First-principles data

We ran r2SCAN meta-GGA on Sc₄NTe₃ [Cmmm] (remark: metallic, and in good metals electrons carry most of the heat) and found that its bulk over shear modulus is 1.75, its longitudinal sound speed is 5.00 km/s, its transverse sound speed is 2.85 km/s, its mean sound speed is 3.17 km/s, its Debye temperature is 338 K and its minimum lattice thermal conductivity is 0.76 W/(m K).
When Y6CN2S3 [C2/m] is calculated with r2SCAN meta-GGA (remark: metallic, and in good metals electrons carry most of the heat), the bulk over shear modulus is 1.46, the longitudinal sound speed is 6.73 km/s, the transverse sound speed is 4.02 km/s, the mean sound speed is 4.45 km/s, the Debye temperature is 505 K and the minimum lattice thermal conductivity is 1.2 W/(m K).